Calculated properties

PBE0-D3(BJ)/SMD//B3LYP-D4 predicts that the wet-etch reaction in which aqueous F⁻ breaks the Ge-H bond of a GeH(SiH₃)(OH)-H cluster modeling SiGe (3 further explicit waters, etchant at 1 mol/L, associative path) (remark: this method missed its lab check; rough, as its top isn't a saddle; ωB97M-V's barriers for Ge and SiGe are far above those from measured etch rates) has a Gibbs free energy of activation ΔG‡ at 25 °C for the greatest climb from the reactants or any previously reached minimum of 145.5 kJ/mol and a log10(k_Eyring/s⁻¹) per bond at 25 °C with 1 mol/L etchant of -12.7.
r²SCAN-D4/SMD//B3LYP-D4 predicts that the Si-C bond-breaking step in wet etching of low-k SiCOH (modeled by the SiF₃-CH₃ cluster) by aqueous HF₂⁻ (1 further explicit water, etchant at 1 mol/L, associative path) (remark: this method missed its lab check; B3LYP-D4 and ωB97M-V disagree, so the saddle may be misplaced; with so few waters the separated reactants lie too high, so the etchant seems too reactive) has a Gibbs free energy of activation ΔG‡ at 25 °C for the greatest climb from the reactants or any previously reached minimum of 107.5 kJ/mol and a log10(k_Eyring/s⁻¹) per bond at 25 °C with 1 mol/L etchant of -6.0.
ωB97M-V/C-PCM//B3LYP-D4 predicts that the cleavage of the B–O bond in the borosilicate glass model cluster BF₂-OSi(OH)₃ by aqueous HF (3 further explicit waters, etchant at 1 mol/L, associative path) (remark: this method missed its lab check; rough, as its top isn't a saddle) has a Gibbs free energy of activation ΔG‡ at 25 °C for the greatest climb from the reactants or any previously reached minimum of 80.9 kJ/mol and a log10(k_Eyring/s⁻¹) per bond at 25 °C with 1 mol/L etchant of -1.4.
LC-ωPBE-D3(BJ)/SMD//B3LYP-D4 predicts that the cleavage of the Ga–P bond by aqueous OH⁻ in the Ga(OH)₂(H₂O)-PH₂ cluster model of GaP (2 further explicit waters, etchant at 1 mol/L, an alternative to the lowest path found, hydrolysis) (remark: this method missed its lab check; the metal has fewer neighbors than in many solids, so may react far more easily than its film; the metal may hold too few waters; ωB97M-V's barriers on metals are below measured ones) has a Gibbs free energy of activation ΔG‡ at 25 °C for the greatest climb from the reactants or any previously reached minimum of 94.0 kJ/mol.
ωB97M-V/SMD//B3LYP-D4 gives the cleavage of the Al–N bond by aqueous OH⁻ in the Al(OH)₂(H₂O)-NHAl(OH)₂(H₂O) cluster model of AlN (3 further explicit waters, etchant at 1 mol/L, hydrolysis) (remark: this method missed its lab check; the metal has fewer neighbors than in many solids, so may react far more easily than its film; the metal may hold too few waters; ωB97M-V's barriers on metals are below measured ones; forms with a further bridge, which can be much lower, were left out) a Gibbs free energy of activation ΔG‡ at 25 °C for the greatest climb from the reactants or any previously reached minimum of 49.5 kJ/mol and a log10(k_Eyring/s⁻¹) per bond at 25 °C with 1 mol/L etchant of 4.1.
ωB97M-V/C-PCM//B3LYP-D4 predicts that the aqueous Si–H cleavage reaction between H₃PO₄ and Si(OSiH₃)₃-H (a molecular model of the native oxide layer on Si) (3 further explicit waters, etchant at 1 mol/L, associative path) (remark: this method missed its lab check) has a Gibbs free energy of activation ΔG‡ at 25 °C for the greatest climb from the reactants or any previously reached minimum of 115.7 kJ/mol and a log10(k_Eyring/s⁻¹) per bond at 25 °C with 1 mol/L etchant of -7.5.
ωB97M-V/SMD//B3LYP-D4 gives aqueous Si-N scission of Si(NH₂)₃-NHSiH₃ (SiN cluster model) by 2 HF (3 further explicit waters, etchant at 1 mol/L, its parts already together, associative path) (remark: this method missed its lab check; probably overstates the barrier, as another protonated group would leave first; ωB97M-V's Si-N barriers are far below those from measured etch rates) a Gibbs free energy of activation ΔG‡ at 25 °C for the greatest climb from the reactants or any previously reached minimum of 46.7 kJ/mol and a log10 of the Eyring rate constant per bond (s⁻¹) at 25 °C and 1 M preassociated etchant of 4.6.
LC-ωPBE-D3(BJ)/SMD//B3LYP-D4 gives the aqueous-phase reaction of HF, aided by H₃O⁺, with the silicon nitride model compound Si(NH₂)F₂-NH₂ to break the Si–N bond (3 further explicit waters, etchant at 1 mol/L, its parts already together, an alternative to the lowest path found, associative path) (remark: this method missed its lab check; rough, as a constrained structure stands in for a saddle; ωB97M-V's Si-N barriers are far below those from measured etch rates) a Gibbs free energy of activation ΔG‡ at 25 °C for the greatest climb from the reactants or any previously reached minimum of 81.3 kJ/mol.
ωB97M-V/C-PCM//B3LYP-D4 predicts that the scission by aqueous OH⁻ of the Zr–N bond in a Zr(OH)₃-NHZr(OH)₃ cluster modeling the oxidized surface of zirconium nitride (3 further explicit waters, etchant at 1 mol/L, hydrolysis) (remark: this method missed its lab check; rough, as its top isn't a saddle; the metal has fewer neighbors than in many solids, so may react far more easily than its film; the metal may hold too few waters; ωB97M-V's barriers on metals are below measured ones; forms with a further bridge, which can be much lower, were left out) has a Gibbs free energy of activation ΔG‡ at 25 °C for the greatest climb from the reactants or any previously reached minimum of 45.8 kJ/mol and a log10(k_Eyring/s⁻¹) per bond at 25 °C with 1 mol/L etchant of 4.8.
ωB97M-V/SMD//B3LYP-D4 gives the cleavage of the Si–N bond by aqueous HF₂⁻ in the Si(NH₂)₃-NHBH₂ cluster model of SiBN (3 further explicit waters, etchant at 1 mol/L, an alternative to the lowest path found, associative path) (remark: this method missed its lab check; ωB97M-V's Si-N barriers are far below those from measured etch rates) a Gibbs free energy of activation ΔG‡ at 25 °C for the greatest climb from the reactants or any previously reached minimum of 102.8 kJ/mol.
LC-ωPBE-D3(BJ)/SMD//B3LYP-D4 predicts that the cleavage of the Si–N bond by aqueous HF₂⁻ in the Si(NH₂)₃-NHCH₃ cluster model of SiCN (3 further explicit waters, etchant at 1 mol/L, associative path) (remark: this method missed its lab check; ωB97M-V's Si-N barriers are far below those from measured etch rates) has a Gibbs free energy of activation ΔG‡ at 25 °C for the greatest climb from the reactants or any previously reached minimum of 30.8 kJ/mol and a log10(k_Eyring/s⁻¹) per bond at 25 °C with 1 mol/L etchant of 7.4.
ωB97M-V/C-PCM//B3LYP-D4 predicts that the aqueous cleavage of the Si-O bond of Si(OH)2-O in the ring Si(OH)2O(Si(OH)2O)2 (a cluster model of strained SiO2) by HF (3 further explicit waters, etchant at 1 mol/L, associative path) (remark: this method missed its lab check) has a Gibbs free energy of activation ΔG‡ at 25 °C for the greatest climb from the reactants or any previously reached minimum of 55.6 kJ/mol and a log10(k_Eyring/s⁻¹) per bond at 25 °C with 1 mol/L etchant of 3.1.